Ag2ZnTeI2 in P3m1
functional: r²SCAN+rVV10
magnetic moment per atom: 0.00 μB/atom

LiPbCl3 in R3c, anion: Cl
functional: r²SCAN+rVV10
reaction energy for hydrolysis to HCl: 0.60 eV per H₂O

SrPt2Ga2 in P4/nmm
functional: r2SCAN
formation energy from the elements: -0.94 eV/atom

NaHoTi2O6 in Pbcm
functional: r2SCAN
remark: without LO-TO splitting
maximum zone-center phonon frequency (no LO-TO splitting): 864 cm-1

TlSbS2 in Pm
functional: HSE06
theoretical electronic band gap: 0.94 eV
measured: TlSbS2 (P-1): band gap 1.67 eV (direct)

K2TaSbO6 in R3
functional: r2SCAN
theoretical electronic band gap: 3.36 eV

Na3BeF5 in P4/ncc
functional: r2SCAN
volume: 11.9 Å3/atom

Er3Tl in Pm-3m
functional: r2SCAN
remark: 4f moments left out
maximum local moment m_max: 0.36 μ_B
volume magnetization μ_0M: 0.17 T
magnitude of the spin polarisation P at the Fermi energy: 51 %
magnetic energy difference ΔE = E_other − E_FM (lowest-energy other order): 15 meV per magnetic atom

CsAcSe2 in R-3m
functional: HSE06
theoretical electronic band gap: 3.19 eV

Na2CdCl4 in Pbam
functional: r²SCAN+rVV10
volume: 23.0 Å3/atom

wurtz-stannite Ag2CdGeS4
functional: r²SCAN with independent particles and HSE06's gap
theoretical maximum solar cell efficiency for a film 50 nm thick: 7.8 %

BaZnSbF in P4/nmm
functional: HSE06
theoretical electronic band gap: 0.11 eV